First-principles data

SiCl$_{2}$CH$_{2}$CHCH$_{2}$ on the mixed nickel/silicon-terminated NiSi (111) surface | rev-vdW-DF2 | q$_{Bader}$(ads): -1.16 e | ΔΦ upon adsorption (1 adsorbate per 1.16 nm²): 0.07 eV | highest-frequency harmonic mode of the adsorbate: 2976 cm^-1